DFT results

reaction Sc(Me-amd)Cp2* → ScCp2* + Me-amd* on Al/Sc-terminated Al3Sc(111) precovered with 2.5 CH3CH(CH2)CH3 per nm², 2.03 nm² cell, Me-amd: N,N'-dimethylacetamidinate | rev-vdW-DF2 (remark: this method missed its lab check on clean surfaces' barriers; the barrier may be far too high, as the path may not begin at the reactant's lowest pose; the clean surface's value is doubtful; it binds differently on the clean surface) | energy of the transition state less that on the clean surface, both relative to the gas: 2.05 eV
orthorhombic (Pca2_1) HfO2(001) ferroelectric capacitor with W(110) electrodes at zero bias, 8 cation planes thick, bcc W strained to fit the film, abrupt single-domain model, polarization counted from cubic fluorite, with 1/2 H added for each outermost cation at its top interface, polarized toward the top interface | r2SCAN+rVV10 (remark: not checked against measurements) | shift of the top interface's electron barrier from the stoichiometric interface's: -0.17 eV
the reactant complex of the gas-phase protolysis ScCl3 + CH3C(O)OH → Sc(CH3C(O)O)Cl2 + HCl, singlet | PW6B95-D3(BJ)//ωB97X-D3(BJ) (remark: not checked against measurements) | enthalpy at 298 K relative to the separated reactants: -159.3 kJ/mol
hafnium oxide (Pca21), N–C defect pair (N_O–C_O), lowest-energy structure taken separately for each charge | DD-r2SCAN (remark: not checked against measurements) | relaxation volume (charge 0): 3.0 Å³
5-coordinate surface site on α-AlF3(01-12), reaction Al(CH3COO)* + 2 F* → Al vacancy + AlF2(CH3COO)(g) at a top Al atom (originally bonded to 5 F), 1.92 nm² slab cell | rev-vdW-DF2//r2SCAN+rVV10 (remark: not checked against measurements) | desorption energy of the etch product: 5.47 eV
isolated Mg adatom on clean wurtzite ZnO(10-10) | transition-state theory on HSE06//r2SCAN+rVV10 with r2SCAN+rVV10's prefactor (remark: the same calculation in r2SCAN+rVV10 missed its lab check on barriers; the adatom is metastable, as it's lower once it enters or rearranges the surface) | rate per path of hopping in the easiest direction (25 °C): 5.7e+10 s⁻¹ | rate per path of hopping in the easiest direction (100 °C): 1.4e+11 s⁻¹
zinc-blende gallium arsenide, interstitial Pt (Pt_i), charge +1, spin 1/2, about C1 symmetry, nucleus: As with 4 Ga at 2.45 to 2.46 Å, 3.77 Å from the atom with the most spin | hybrid DFT (HSE06) (remark: rough, as it's sensitive to the k-mesh) | quadrupole coupling eQVzz/h of ⁷⁵As: 8.94 MHz | field-gradient asymmetry η: 0.45
hydroxylated bixbyite In2O3(111) with 3.4×10¹⁴ cm⁻² bridging OH groups, reaction OH* + H2O2 → OOH* + H2O (surface group's replacement), in-plane supercell area 1.78 nm² | r2SCAN+rVV10 (remark: the saddle may be that of another motion) | zero-point correction to the activation barrier (from the adsorbed state): -0.06 eV | zero-point correction to the transition-state energy (relative to the separated reactants): 0.02 eV
ordered AlSb0.125As0.875 (F-43m), substitutional F on the As site (F_As), ordered alloy, 24g, Al×4 at 2.47 Å on average | hybrid DFT (HSE06) | transition level above valence band (+2/0): 0.61 eV | transition level below conduction band (+2/0): 1.05 eV
amorphous Hf2Si2O5N2 network, reaction Si-O + HBr → Si-Br + H-O of one molecule with one Si-O bond, one bond chosen for a low TS, 1.61 Å long, coordination 3 O + 1 N at the attacked Si and 2 Si at the leaving O, angle at that O 176° | rev-vdW-DF2 on r2SCAN+rVV10 geometries (remark: barely checked against measurements; a learned potential made the glass; other bonds change too; probably about 0.2 eV too low, to judge by coupled cluster on molecules; the search is unsure in glasses with a metal; includes the molecule's move from another atom, where it may react more easily; the attacked bond doesn't fully break) | activation barrier (from the molecule's lowest state beside the bond): 0.57 eV
silicon carbodiimide nitride (Aea2), substitutional Nb on the C site (Nb_C), Δμ_Nb = -2.85 eV, Δμ_C = 0 eV, relative to the elemental phases | r2SCAN with HSE06 band edges (remark: the host itself is unstable; the chemical potentials are unsure; not converged with the cell's size; not checked against measurements) | formation energy with Fermi level at valence band top (charge +2): 0.52 eV | formation energy with Fermi level at valence band top (charge +1): 1.12 eV | formation energy with Fermi level at valence band top (charge 0): 4.36 eV | formation energy with Fermi level at valence band top (charge -1): 7.68 eV | formation energy with Fermi level at valence band top (charge -2): 12.12 eV | formation energy with Fermi level in mid gap: 4.01 eV
a-SiO2 with 4.1 OH/nm², reaction O-H* + O-Cu(hfac)* → (O)2Cu* + Hhfac (later ligand exchange; following O-H* + Cu(hfac)2 → O-Cu(hfac)* + Hhfac; the grafted Cu is bonded to one O and one OH of the surface), in-plane supercell area 1.45 nm² | transition-state theory on HSE06-D3(BJ)//r2SCAN+rVV10 (remark: r2SCAN+rVV10 missed its lab check on barriers; a higher saddle may lie on the way; a lower path may exist; may be largely strain; one patch of a glass that a learned potential made; the products lie above the transition state) | log10 of the rate constant of crossing the barrier in s⁻¹ (100 °C): -5.8 | log10 of the rate constant of crossing the barrier in s⁻¹ (200 °C): -1.9 | log10 of the rate constant of crossing the barrier in s⁻¹ (300 °C): 0.7 | log10 of the rate constant of crossing the barrier in s⁻¹ (400 °C): 2.4
clean, distorted cubic TaN(100) surface, W atom (bonded to 4 N, and to N of the surface) of intact adsorbed W(NtBu)2(NMe2)2, θ = 0.65 nm⁻² | r2SCAN ΔSCF on r2SCAN+rVV10 geometries (remark: not checked against measurements; the thin slab distorts; the surface is metastable, as it has a lower form; the slab is probably too thin, so it may be 0.4 eV off; at best metastable, as a reacted form is lower; a bond of the surface opens; less sure for a transition metal in a compound) | core-level W 4f7/2 binding-energy shift (relative to W bonded to 4 N in gaseous W(NtBu)2(NMe2)2, after adding the adsorbate-free surface's work function): -1.99 eV | initial-state part of the W 4f7/2 shift (relative to W bonded to 4 N in gaseous W(NtBu)2(NMe2)2, after adding the adsorbate-free surface's work function): 0.64 eV | final-state (screening) part of the W 4f7/2 shift (relative to W bonded to 4 N in gaseous W(NtBu)2(NMe2)2, after adding the adsorbate-free surface's work function): -2.63 eV
acetylacetone (enol) adsorbed on fluorinated monoclinic ZrO2(001), with 7.5 bridging F per nm², coverage 0.93 per nm², intact | r2SCAN+rVV10 | shortest bond from adsorbate O to surface Zr: 2.24 Å | largest change in O-H bond length on adsorption: -0.036 Å | largest change in C-O bond length on adsorption: 0.021 Å | largest change in C-C bond length on adsorption: -0.017 Å
breaking of the In-P bond in a cluster model of InP, In(OH)2(H2O)-PH2, on reaction with HF in the aqueous phase, 2 additional explicit water molecules, 1 M etchant, pathway in which the metal first binds the incoming group | ωB97M-V/SMD//B3LYP-D4 (remark: this method missed its lab check; includes the metal's uptake of water; the metal may hold too few waters) | Gibbs energy of the product complex relative to the separated reactants (25 °C): 2.1 kJ/mol
bare Ir(111), ordered monolayer of the phosphonic acid C8H19O3P (R-PO(OH)2 → RPO3* + H2, R = octyl), 3.93 molecules per nm², 1 per cell | optB88-vdW on rev-vdW-DF2 geometries (remark: not checked against measurements; a thicker slab probably binds a little more strongly) | reaction energy per molecule (from the uncoated surface and the gas, negative if favourable): -1.77 eV